Q: What does a collision-limit estimate on CCSD(T)//PBE0-D3(BJ) give for the gas-phase reaction PtCp2 → PtCp + Cp (remark: not checked against measurements)?
A: The common logarithm of an upper bound on the high-pressure-limit rate constant in s⁻¹ at 200 °C is -16.8, the common logarithm of an upper bound on the high-pressure-limit rate constant in s⁻¹ at 300 °C is -10.2 and the common logarithm of an upper bound on the high-pressure-limit rate constant in s⁻¹ at 400 °C is -5.6.

Q: What does a collision-limit estimate on CCSD(T)//PBE0-D3(BJ) give for the gas-phase reaction SnCl3(NHiPr) → SnCl3 + NHiPr (remark: not checked against measurements)?
A: The common logarithm of an upper bound on the high-pressure-limit rate constant in s⁻¹ at 200 °C is -11.7, the common logarithm of an upper bound on the high-pressure-limit rate constant in s⁻¹ at 300 °C is -6.1 and the common logarithm of an upper bound on the high-pressure-limit rate constant in s⁻¹ at 400 °C is -2.2.

Q: What does a collision-limit estimate on r2SCAN-D4//PBE0-D3(BJ) give for the gas-phase reaction Ru(C2H4)(CO)4 → Ru(CO)4 + C2H4 (remark: not checked against measurements)?
A: The common logarithm of an upper bound on the high-pressure-limit rate constant in s⁻¹ at 200 °C is 4.6, the common logarithm of an upper bound on the high-pressure-limit rate constant in s⁻¹ at 300 °C is 7.0 and the common logarithm of an upper bound on the high-pressure-limit rate constant in s⁻¹ at 400 °C is 8.7.

Task: estimate the a collision-limit estimate on CCSD(T)//PBE0-D3(BJ) result for the gas-phase reaction Ta(O)Et3 → Ta(O)Et2 + Et (remark: not checked against measurements).
Answer: common logarithm of an upper bound on the high-pressure-limit rate constant in s⁻¹ at 200 °C -15.0, common logarithm of an upper bound on the high-pressure-limit rate constant in s⁻¹ at 300 °C -9.0 and common logarithm of an upper bound on the high-pressure-limit rate constant in s⁻¹ at 400 °C -4.8

Task: estimate the a collision-limit estimate on ωB97M-V//PBE0-D3(BJ) result for the gas-phase reaction RuCp(SiH3)(CO)2 → Ru(SiH3)(CO)2 + Cp (remark: not checked against measurements; unsure, as CCSD(T) disagrees).
Answer: common logarithm of an upper bound on the high-pressure-limit rate constant in s⁻¹ at 200 °C -28.7, common logarithm of an upper bound on the high-pressure-limit rate constant in s⁻¹ at 300 °C -20.0 and common logarithm of an upper bound on the high-pressure-limit rate constant in s⁻¹ at 400 °C -13.9

Q: What does a collision-limit estimate on r2SCAN-D4//PBE0-D3(BJ) give for the gas-phase reaction CuCl(CNMe) → CuCl + CNMe (CNMe: methyl isocyanide) (remark: not checked against measurements)?
A: The common logarithm of an upper bound on the high-pressure-limit rate constant in s⁻¹ at 200 °C is -10.7, the common logarithm of an upper bound on the high-pressure-limit rate constant in s⁻¹ at 300 °C is -5.8 and the common logarithm of an upper bound on the high-pressure-limit rate constant in s⁻¹ at 400 °C is -2.3.

Q: What does a collision-limit estimate on CCSD(T)//PBE0-D3(BJ) give for the gas-phase reaction SiMe3(OEt) → SiMe2(OEt) + Me (remark: not checked against measurements)?
A: The common logarithm of an upper bound on the high-pressure-limit rate constant in s⁻¹ at 200 °C is -23.9, the common logarithm of an upper bound on the high-pressure-limit rate constant in s⁻¹ at 300 °C is -16.5 and the common logarithm of an upper bound on the high-pressure-limit rate constant in s⁻¹ at 400 °C is -11.2.

Q: What does a collision-limit estimate on PBE0-D3(BJ) give for the gas-phase reaction Pd(allyl)(hfac) → Pd(hfac) + allyl (hfac: hexafluoroacetylacetonato) (remark: not checked against measurements)?
A: The common logarithm of an upper bound on the high-pressure-limit rate constant in s⁻¹ at 200 °C is -10.9, the common logarithm of an upper bound on the high-pressure-limit rate constant in s⁻¹ at 300 °C is -5.5 and the common logarithm of an upper bound on the high-pressure-limit rate constant in s⁻¹ at 400 °C is -1.6.

Task: estimate the a collision-limit estimate on ωB97M(2)//PBE0-D3(BJ) result for the gas-phase reaction MoO2H2 → MoO2H + H (remark: not checked against measurements).
Answer: common logarithm of an upper bound on the high-pressure-limit rate constant in s⁻¹ at 200 °C -15.9, common logarithm of an upper bound on the high-pressure-limit rate constant in s⁻¹ at 300 °C -10.2 and common logarithm of an upper bound on the high-pressure-limit rate constant in s⁻¹ at 400 °C -6.1

Q: What does a collision-limit estimate on ωB97M(2)//PBE0-D3(BJ) give for the gas-phase reaction IrCp(CO)(NCMe) → IrCp(NCMe) + CO (NCMe: acetonitrile) (remark: not checked against measurements)?
A: The common logarithm of an upper bound on the high-pressure-limit rate constant in s⁻¹ at 200 °C is -12.2, the common logarithm of an upper bound on the high-pressure-limit rate constant in s⁻¹ at 300 °C is -6.8 and the common logarithm of an upper bound on the high-pressure-limit rate constant in s⁻¹ at 400 °C is -3.0.

Task: estimate the a collision-limit estimate on r2SCAN-D4//PBE0-D3(BJ) result for the gas-phase reaction SiEt(OMe)3 → Si(OMe)3 + Et (remark: not checked against measurements).
Answer: common logarithm of an upper bound on the high-pressure-limit rate constant in s⁻¹ at 200 °C -18.9, common logarithm of an upper bound on the high-pressure-limit rate constant in s⁻¹ at 300 °C -12.1 and common logarithm of an upper bound on the high-pressure-limit rate constant in s⁻¹ at 400 °C -7.3

Q: What does a collision-limit estimate on CCSD(T)//PBE0-D3(BJ) give for the gas-phase reaction SeH(NiPr2) → SeH + NiPr2 (remark: not checked against measurements)?
A: The common logarithm of an upper bound on the high-pressure-limit rate constant in s⁻¹ at 200 °C is -2.9, the common logarithm of an upper bound on the high-pressure-limit rate constant in s⁻¹ at 300 °C is 0.8 and the common logarithm of an upper bound on the high-pressure-limit rate constant in s⁻¹ at 400 °C is 3.4.

Q: What does a collision-limit estimate on PBE0-D3(BJ) give for the gas-phase reaction NiCl2(NHMe2) → NiCl2 + HNMe2 (remark: not checked against measurements)?
A: The common logarithm of an upper bound on the high-pressure-limit rate constant in s⁻¹ at 200 °C is 2.1, the common logarithm of an upper bound on the high-pressure-limit rate constant in s⁻¹ at 300 °C is 4.8 and the common logarithm of an upper bound on the high-pressure-limit rate constant in s⁻¹ at 400 °C is 6.6.

Q: What does a collision-limit estimate on CCSD(T)//PBE0-D3(BJ) give for the gas-phase reaction Ru(EtCp)Et(CO)2 → RuEt(CO)2 + EtCp (remark: not checked against measurements)?
A: The common logarithm of an upper bound on the high-pressure-limit rate constant in s⁻¹ at 200 °C is -22.7, the common logarithm of an upper bound on the high-pressure-limit rate constant in s⁻¹ at 300 °C is -15.0 and the common logarithm of an upper bound on the high-pressure-limit rate constant in s⁻¹ at 400 °C is -9.7.

Q: What does a collision-limit estimate on ωB97M(2)//PBE0-D3(BJ) give for the gas-phase reaction AsMe2(iPr) → AsMe2 + iPr (remark: not checked against measurements)?
A: The common logarithm of an upper bound on the high-pressure-limit rate constant in s⁻¹ at 200 °C is -8.7, the common logarithm of an upper bound on the high-pressure-limit rate constant in s⁻¹ at 300 °C is -3.7 and the common logarithm of an upper bound on the high-pressure-limit rate constant in s⁻¹ at 400 °C is -0.2.

Q: What does a collision-limit estimate on CCSD(T)//PBE0-D3(BJ) give for the gas-phase reaction Al(allyl)Cl2 → AlCl2 + allyl (remark: not checked against measurements; the program warned about an electronic state)?
A: The common logarithm of an upper bound on the high-pressure-limit rate constant in s⁻¹ at 200 °C is -12.3, the common logarithm of an upper bound on the high-pressure-limit rate constant in s⁻¹ at 300 °C is -6.9 and the common logarithm of an upper bound on the high-pressure-limit rate constant in s⁻¹ at 400 °C is -3.1.

Q: What does a collision-limit estimate on CCSD(T)//PBE0-D3(BJ) give for the gas-phase reaction [Re(CO)5]2 → 2 Re(CO)5 (remark: not checked against measurements; the dimer is a loose pair)?
A: The common logarithm of an upper bound on the high-pressure-limit rate constant in s⁻¹ at 200 °C is -7.8, the common logarithm of an upper bound on the high-pressure-limit rate constant in s⁻¹ at 300 °C is -2.8 and the common logarithm of an upper bound on the high-pressure-limit rate constant in s⁻¹ at 400 °C is 0.8.

Q: What does a collision-limit estimate on ωB97M-V//PBE0-D3(BJ) give for the gas-phase reaction InCl2(NEt2) → InCl(NEt2) + Cl (remark: not checked against measurements)?
A: The common logarithm of an upper bound on the high-pressure-limit rate constant in s⁻¹ at 200 °C is -22.9, the common logarithm of an upper bound on the high-pressure-limit rate constant in s⁻¹ at 300 °C is -15.9 and the common logarithm of an upper bound on the high-pressure-limit rate constant in s⁻¹ at 400 °C is -11.0.

Task: estimate the a collision-limit estimate on CCSD(T)//PBE0-D3(BJ) result for the gas-phase reaction BH2(OEt) → BH(OEt) + H (remark: not checked against measurements).
Answer: common logarithm of an upper bound on the high-pressure-limit rate constant in s⁻¹ at 200 °C -31.2, common logarithm of an upper bound on the high-pressure-limit rate constant in s⁻¹ at 300 °C -22.8 and common logarithm of an upper bound on the high-pressure-limit rate constant in s⁻¹ at 400 °C -16.8

Q: What does a collision-limit estimate on ωB97M-V//PBE0-D3(BJ) give for the gas-phase reaction GaMe2(Me-amd) → GaMe(Me-amd) + Me (Me-amd: N,N'-dimethylacetamidinato) (remark: not checked against measurements)?
A: The common logarithm of an upper bound on the high-pressure-limit rate constant in s⁻¹ at 200 °C is -17.5, the common logarithm of an upper bound on the high-pressure-limit rate constant in s⁻¹ at 300 °C is -11.2 and the common logarithm of an upper bound on the high-pressure-limit rate constant in s⁻¹ at 400 °C is -6.7.

Q: What does a collision-limit estimate on ωB97M-V//PBE0-D3(BJ) give for the gas-phase reaction [Ga(OEt)]2 → 2 Ga(OEt) (remark: not checked against measurements)?
A: The common logarithm of an upper bound on the high-pressure-limit rate constant in s⁻¹ at 200 °C is 5.5, the common logarithm of an upper bound on the high-pressure-limit rate constant in s⁻¹ at 300 °C is 7.8 and the common logarithm of an upper bound on the high-pressure-limit rate constant in s⁻¹ at 400 °C is 9.4.

Q: What does a collision-limit estimate on r2SCAN-D4//PBE0-D3(BJ) give for the gas-phase reaction Ga(NMe2) → Ga + NMe2 (remark: not checked against measurements)?
A: The common logarithm of an upper bound on the high-pressure-limit rate constant in s⁻¹ at 200 °C is -15.3, the common logarithm of an upper bound on the high-pressure-limit rate constant in s⁻¹ at 300 °C is -9.7 and the common logarithm of an upper bound on the high-pressure-limit rate constant in s⁻¹ at 400 °C is -5.8.

Task: estimate the a collision-limit estimate on ωB97M(2)//PBE0-D3(BJ) result for the gas-phase reaction WHCl5 → WCl5 + H (remark: not checked against measurements; spin-orbit coupling is treated only roughly).
Answer: common logarithm of an upper bound on the high-pressure-limit rate constant in s⁻¹ at 200 °C 0.6, common logarithm of an upper bound on the high-pressure-limit rate constant in s⁻¹ at 300 °C 3.3 and common logarithm of an upper bound on the high-pressure-limit rate constant in s⁻¹ at 400 °C 5.2

Q: What does a collision-limit estimate on r2SCAN-D4//PBE0-D3(BJ) give for the gas-phase reaction Ru(nacnac)2 → Ru(nacnac) + nacnac (nacnac: N,N'-dimethyl-2,4-pentanediiminato) (remark: not checked against measurements; a ground state's spin is unsure)?
A: The common logarithm of an upper bound on the high-pressure-limit rate constant in s⁻¹ at 200 °C is -24.1, the common logarithm of an upper bound on the high-pressure-limit rate constant in s⁻¹ at 300 °C is -16.0 and the common logarithm of an upper bound on the high-pressure-limit rate constant in s⁻¹ at 400 °C is -10.3.

Task: estimate the a collision-limit estimate on ωB97M-V//PBE0-D3(BJ) result for the gas-phase reaction [BiI3]2 → 2 BiI3 (remark: not checked against measurements; at the collision or kT/h limit).
Answer: common logarithm of an upper bound on the high-pressure-limit rate constant in s⁻¹ at 200 °C 13.0

Task: estimate the a collision-limit estimate on CCSD(T)//PBE0-D3(BJ) result for the gas-phase reaction ReCp(C2Me2)(CO)2 → ReCp(C2Me2)(CO) + CO (C2Me2: 2-butyne) (remark: not checked against measurements).
Answer: common logarithm of an upper bound on the high-pressure-limit rate constant in s⁻¹ at 200 °C 4.0, common logarithm of an upper bound on the high-pressure-limit rate constant in s⁻¹ at 300 °C 6.6 and common logarithm of an upper bound on the high-pressure-limit rate constant in s⁻¹ at 400 °C 8.3

Q: What does a collision-limit estimate on ωB97M-V//PBE0-D3(BJ) give for the gas-phase reaction ZrCl2(OH)2 → ZrCl(OH)2 + Cl (remark: not checked against measurements)?
A: The common logarithm of an upper bound on the high-pressure-limit rate constant in s⁻¹ at 200 °C is -37.5, the common logarithm of an upper bound on the high-pressure-limit rate constant in s⁻¹ at 300 °C is -28.1 and the common logarithm of an upper bound on the high-pressure-limit rate constant in s⁻¹ at 400 °C is -21.5.

Task: estimate the a collision-limit estimate on ωB97M(2)//PBE0-D3(BJ) result for the gas-phase reaction Ni(CO)3(PH3) → Ni(CO)3 + PH3 (remark: not checked against measurements).
Answer: common logarithm of an upper bound on the high-pressure-limit rate constant in s⁻¹ at 200 °C 2.5, common logarithm of an upper bound on the high-pressure-limit rate constant in s⁻¹ at 300 °C 5.1 and common logarithm of an upper bound on the high-pressure-limit rate constant in s⁻¹ at 400 °C 7.0

Q: What does a collision-limit estimate on PBE0-D3(BJ) give for the gas-phase reaction [BH2Et]2 → 2 BH2Et (remark: not checked against measurements)?
A: The common logarithm of an upper bound on the high-pressure-limit rate constant in s⁻¹ at 200 °C is 3.2, the common logarithm of an upper bound on the high-pressure-limit rate constant in s⁻¹ at 300 °C is 6.2 and the common logarithm of an upper bound on the high-pressure-limit rate constant in s⁻¹ at 400 °C is 8.3.

Q: What does a collision-limit estimate on ωB97M-V//PBE0-D3(BJ) give for the gas-phase reaction BiH2(NH2) → BiH2 + NH2 (remark: not checked against measurements)?
A: The common logarithm of an upper bound on the high-pressure-limit rate constant in s⁻¹ at 200 °C is -6.0, the common logarithm of an upper bound on the high-pressure-limit rate constant in s⁻¹ at 300 °C is -2.0 and the common logarithm of an upper bound on the high-pressure-limit rate constant in s⁻¹ at 400 °C is 0.9.

Task: estimate the a collision-limit estimate on ωB97M(2)//PBE0-D3(BJ) result for the gas-phase reaction [GaMe2(SH)]2 → 2 GaMe2(SH) (remark: not checked against measurements).
Answer: common logarithm of an upper bound on the high-pressure-limit rate constant in s⁻¹ at 200 °C 7.1, common logarithm of an upper bound on the high-pressure-limit rate constant in s⁻¹ at 300 °C 9.4 and common logarithm of an upper bound on the high-pressure-limit rate constant in s⁻¹ at 400 °C 10.9

Q: What does a collision-limit estimate on r2SCAN-D4//PBE0-D3(BJ) give for the gas-phase reaction TaF(OH)4 → Ta(OH)4 + F (remark: not checked against measurements)?
A: The common logarithm of an upper bound on the high-pressure-limit rate constant in s⁻¹ at 200 °C is -48.4, the common logarithm of an upper bound on the high-pressure-limit rate constant in s⁻¹ at 300 °C is -36.8 and the common logarithm of an upper bound on the high-pressure-limit rate constant in s⁻¹ at 400 °C is -28.6.